Computed values

* Heusler Co<sub>2</sub>TiSi: r2SCAN meta-GGA mean ε2 of the transitions between bands from 800 to 2500 nm 9.1, mean absorption of a small sphere in water from 700 to 1350 nm 3.03 μm² per μm³, mean absorption of a small sphere in water from 400 to 700 nm 4.0 μm² per μm³
* Ta2Se (P63/mmc): r²SCAN+rVV10 mean ε2 of the transitions between bands from 800 to 2500 nm 29.2, mean absorption of a small sphere in water from 700 to 1350 nm 6.4 μm² per μm³, mean absorption of a small sphere in water from 400 to 700 nm 10.3 μm² per μm³
* tetragonal ZrTa<sub>2</sub>N (P4/nmm, no. 129): r2SCAN meta-GGA mean ε2 of the transitions between bands from 800 to 2500 nm 42.8, mean absorption of a small sphere in water from 700 to 1350 nm 4.2 μm² per μm³, mean absorption of a small sphere in water from 400 to 700 nm 19.7 μm² per μm³
* tetragonal Ta<sub>5</sub>W<sub>3</sub> (P4/mmm, no. 123): r2SCAN meta-GGA mean ε2 of the transitions between bands from 800 to 2500 nm 27.9, mean absorption of a small sphere in water from 700 to 1350 nm 5.8 μm² per μm³, mean absorption of a small sphere in water from 400 to 700 nm 12.8 μm² per μm³
* hexagonal Ca<sub>2</sub>Rh<sub>12</sub>Sb<sub>7</sub> (P-6, no. 174): r2SCAN meta-GGA mean ε2 of the transitions between bands from 800 to 2500 nm 34.7, mean absorption of a small sphere in water from 700 to 1350 nm 4.9 μm² per μm³, mean absorption of a small sphere in water from 400 to 700 nm 17.5 μm² per μm³
* hexagonal PtTi<sub>3</sub>N<sub>2</sub> (P6<sub>3</sub>/mmc, no. 194): r2SCAN meta-GGA mean ε2 of the transitions between bands from 800 to 2500 nm 50.9, mean absorption of a small sphere in water from 700 to 1350 nm 4.4 μm² per μm³, mean absorption of a small sphere in water from 400 to 700 nm 18.1 μm² per μm³